- PZT 50/50 (#25), (001)-plane biaxial strain: +1.6%, cell clamped out of plane: WC (remark: doubtful) hole effective mass m_h* harmonically averaged over directions 0.555 m_0
- VSnTe4 (#164): r2SCAN+rVV10 computed bandgap 0.0 eV
- NbCo6Ge4Si2 (#187): AM05 heat of formation -0.5 eV/atom
- Li3Fe3PdO8 (#166): revTPSS (remark: doubtful: the gap is so narrow that the bands may be crossed or inverted) computed bandgap 0.0 eV
- Sr2InSbO6 (#123): PBE+D3(BJ) elastic modulus C44 27.60 GPa, Poisson's ratio (Hill) 0.305, longitudinal wave velocity of the polycrystalline aggregate 5.808 km/s, transverse elastic wave velocity in the polycrystal 3.075 km/s, elastic Debye temperature θ_D 422.1 K
- Pb3ZrNb2O9 (#65), +2.4% biaxial strain parallel to (001): DFT-PBEsol electronic DOS in a window of about ±0.4 eV centered on the Fermi energy 0.327 states/eV per atom, avg. in-plane stress (+ = tension) 7.966 GPa
- K2TaNbO6 (Fm-3m), -2.4% biaxial strain in the (001) plane: DFT-PBE crystallographic density D_x 5.937 g/cm³, average nearest-neighbor distance ⟨d_NN⟩ 2.136 Å, shortest K nearest-neighbour distance 2.777 Å, maximum first-shell bond length around potassium 2.825 Å, strain along the (001) plane normal 0.959 %
- ordered MnSe0.5Te0.5 (#21): DFT-PBEsol maximum spin magnetic moment on a single atom 3.883 μ_B
- LiOsSi2O6 (#225): MACE-MPA-0 (machine-learned potential) softest optical mode frequency at q = 0 (negative if unstable) -279.8 1/cm
- CdPb2Te3 (#5): HSE06@PBE computed minimum direct band gap 1.415 eV
- ordered In0.5Ga0.5Sb (#156), +3% [11-20]/[1-100] shear strain: PET-MAD-S 1.6 (machine-learned potential) E_strained − E_unstrained 2.213 meV atom⁻¹, shearing stress (τ) 0.739 GPa
- SnGeSi2O8 (#5), -3% biaxial strain parallel to (001): DFT (r2SCAN) V/N 14 Å³ per atom
- Li2CoMn3O8 (R-3m), +2% uniaxial strain along [11-20]: DFT-PBE lattice parameter a 5.737 Å, lattice parameter c 14.08 Å, crystallographic density D_x 4.479 g/cm³, average nearest-neighbor distance ⟨d_NN⟩ 1.930 Å, shortest O nearest-neighbour distance 1.920 Å, maximum first-shell bond length around oxygen 1.968 Å
- Zr3N2O3 (#36), +0.75% biaxial strain parallel to (001): DFT-PBEsol maximum first-shell bond length around zirconium 2.469 Å, strain along the (001) plane normal -0.562 %
- AuInTe2 (#140): DFT-PBE electronic DOS in a window of about ±0.4 eV centered on the Fermi energy 0.578 states/eV per atom
- Al3AsSb2 (#156), lattice fixed to that of Ga3AsSb2: WC computed bandgap 0.3 eV
- Y2Fe5Ni5 (#38), +1% biaxial strain parallel to (001): DFT-PBE magnetic moment 1.1 μ_B/atom
- Li2TaNbO6 (#146), +1% biaxial strain parallel to (0001): SevenNet-0 (machine-learned potential) E_strained − E_unstrained 1.279 meV atom⁻¹, avg. in-plane stress (+ = tension) 1.824 GPa
- Co3PdSi4 (#146), -2% biaxial strain parallel to (10-10): GFN1-xTB (tight binding) E_strained − E_unstrained 7.081 meV atom⁻¹, avg. in-plane stress (+ = tension) -4.725 GPa
- Pb2TiSnO6 (#25), +1% biaxial strain parallel to (100): DFT-PBEsol electron effective mass m* 0.59 m_0
- Nb6PbGe (#187): DFT-PBEsol electronic DOS in a window of about ±0.2 eV centered on the Fermi energy 1.099 states/eV per atom
- ordered Ge0.75Si1.25C (#6), -1.2% biaxial strain parallel to (100): DFT (r2SCAN) computed bandgap 0.0 eV
- GeOS (#129): r2SCAN+rVV10 heat of formation -0.4 eV/atom
- HgZnSeTe (#160), ε_[11-20] = +2%, uniaxial: hybrid DFT (HSE06) (remark: doubtful: it includes the strain energy of another functional's geometry) E_strained − E_unstrained 3.251 meV atom⁻¹
- CuCd4As3 (P-6m2): SCAN electronic DOS in a window of about ±0.2 eV centered on the Fermi energy 0.303 states/eV per atom
- BaSnHf2O6 (#123): MACE-MPA-0 (machine-learned potential) V/N 15 Å³ per atom
- zinc-blende magnesia, lattice fixed to that of ZnO: DFT-PBEsol optical anisotropy Δn (n_e − n_o) 0.000
- Hf3ZrO8 (P-4m2), -3% biaxial strain in the (001) plane: DFT-PBE (remark: doubtful) electron effective mass m* 1.09 m_0
- gamma-silver sulfide iodide: DFT-PBE electron effective mass m* 0.16 m_0
- Cu2Sb-type dimanganese antimonide, ε_[001] = -1.5%, uniaxial: DFT-PBE strain averaged over the two transverse directions 0.510 %
- FeNiB (#69), (010)-plane biaxial strain: -3%, cell clamped out of plane: DFT (LDA) magnetic moment 0.6 μ_B/atom
- RhCu3 (#65): PET-OMat-S (machine-learned potential) bulk elastic modulus 168 GPa